Relaxed structures from a DFT study of a free-standing (100) film of 6 cation layers cut from antipolar orthorhombic (Pbca) ZrO2; indexed on a 10.1 × 5.3 × 5.1 Å cell, with 1 × (3 O replaced by 2 N) on each face per 27 Å² cell

They can include metastable forms, forms that only their symmetry keeps from distorting, and reference structures, such as a clean host or a free molecule. Many lattices were held, and may come from another functional. Learned potentials proposed many of the starting structures, and made any amorphous part.

A film (4 N, 18 O and 12 Zr atoms), relaxed in r2SCAN+rVV10:
34
Lattice="5.0853 0 0 0 5.2627 0 0 0 28.6" pbc="T T F"
O 5.072 3.951 6.983
Zr 3.954 2.872 8.295
Zr 1.104 5.009 8.309
O 2.57 1.259 8.838
O 0.03 1.356 9.028
N 2.534 3.937 9.246
N 5.073 3.928 9.626
Zr 3.746 0.142 10.391
Zr 1.339 2.477 10.458
O 0.757 0.644 11.344
O 3.269 1.997 11.321
O 3.213 4.585 12.15
O 0.72 3.25 12.254
Zr 3.851 2.798 13.126
Zr 1.299 5.086 13.124
O 5.073 1.235 14.054
O 2.561 1.356 14.056
O 2.572 3.893 14.488
O 0.005 4.008 14.548
Zr 1.26 2.47 15.416
Zr 3.805 0.173 15.486
O 1.914 0.681 16.392
O 4.428 1.956 16.389
O 1.839 3.355 17.106
O 4.428 4.618 17.37
Zr 3.679 2.783 18.136
Zr 1.223 5.211 18.146
O 2.431 1.401 18.991
N 4.999 1.521 19.34
N 2.454 4.074 19.504
Zr 3.628 0.301 20.426
Zr 1.305 2.623 20.477
O 5.029 4.12 20.813
O 2.5 1.455 21.617
